DFT results

1. orthorhombic NbTi2HfO8 (space group No. 65): r²SCAN (remark: doubtful) DOS within ~0.4 eV of EF 0.285 states/eV per atom, spin polarisation in the vicinity of the Fermi level 66.90 %
2. BaMgB8 (space group Pmn21), on the lattice of CaMgB8: RPBE DOS within ~0.4 eV of EF 0.061 states/eV per atom
3. trigonal PtSb2 (space group No. 164): PBE+D3(BJ) DOS within ~0.4 eV of EF 0.462 states/eV per atom
4. MoReTe4 (space group C2/m), +1.2% uniaxial strain along [010]: rev-vdW-DF2 DOS within ~0.4 eV of EF 0.408 states/eV per atom, uniaxial stress σ (positive in tension) 0.920 GPa
5. monoclinic W3Nb3C5 (space group No. 8), +1.6% equibiaxial strain in (001): PBE DOS within ~0.4 eV of EF 0.408 states/eV per atom, strain energy 7.594 meV atom⁻¹, average in-plane normal stress (+ tensile, − compressive) 6.933 GPa
6. delta-MoN (space group P63mc), +1% biaxial strain in the (0001) plane: PBE (remark: doubtful: the average over energy may be far from the value at the Fermi level itself, and can even change the other way) DOS within ~0.4 eV of EF 0.399 states/eV per atom
7. cubic CuZr2Se4 (space group No. 227): PBE DOS within ~0.4 eV of EF 0.379 states/eV per atom
8. hexagonal InLiC12 (space group No. 191): PBEsol DOS within ~0.4 eV of EF 0.235 states/eV per atom
9. orthorhombic W3C (space group No. 62), -2.4% equibiaxial strain in (010): rev-vdW-DF2 DOS within ~0.4 eV of EF 0.478 states/eV per atom
10. monoclinic Ti2ZrHfN2 (space group No. 4): r²SCAN DOS within ~0.4 eV of EF 0.464 states/eV per atom
11. Co9S8 (space group Fm-3m): LDA DOS within ~0.4 eV of EF 0.411 states/eV per atom
12. cubic PtS2 (space group No. 205): PW91 DOS within ~0.4 eV of EF 0.693 states/eV per atom